Q: What does r2SCAN ΔSCF on r2SCAN+rVV10 geometries give for a surface Ti atom (bonded to 4 O, and to F of the adsorbate; 0.8 Å below the adsorbate-free surface's top heavy atom) beside reacted MoF6 (split into F5Mo (on O and Ti) and F (on Ti)) on clean anatase TiO2(101) (coverage 0.86 per nm²) (remark: its lab check passed, but had no case like this; other products may be lower; less sure for a transition metal in a compound)?
A: The initial-state part of the Ti 2p3/2 shift (relative to the substrate's own line) is -0.23 eV.

Q: What does r2SCAN ΔSCF on r2SCAN+rVV10 geometries give for a Ti atom (bonded to 4 Cl, and to 2 O of the surface) of intact adsorbed TiCl4 on clean surface of InGaZnO4 in the amorphous phase (coverage 0.86 per nm²) (remark: not checked against measurements; one small patch, and a learned potential made the glass; less sure for a transition metal in a compound)?
A: The initial-state part of the Ti 2p3/2 shift (relative to Ti bonded to 4 Cl in gaseous TiCl4) is 0.76 eV.

Q: What does r2SCAN ΔSCF on r2SCAN+rVV10 geometries give for a surface Ti atom (bonded to 5 N, and to Cl of the adsorbate; level with the adsorbate-free surface's top heavy atom; one of 4 alike) beside intact adsorbed MoCl5 on bare TiN (100) substrate (coverage 0.86 per nm²) (remark: its lab check passed, but had no case like this; may be in another magnetic state)?
A: The initial-state part of the Ti 2p3/2 shift (relative to the substrate's own line) is 0.40 eV.

Task: estimate the r2SCAN ΔSCF on r2SCAN+rVV10 geometries result for a Ti atom (bonded to 4 Cl, and to 2 N of the surface) of intact adsorbed TiCl4 on bare AlN (10-10) substrate (coverage 1.08 per nm²) (remark: not checked against measurements; partly dissociated, with a bond stretched by over 18%; less sure for a transition metal in a compound).
Answer: initial-state part of the Ti 2p3/2 shift (relative to Ti bonded to 4 Cl in gaseous TiCl4) -0.43 eV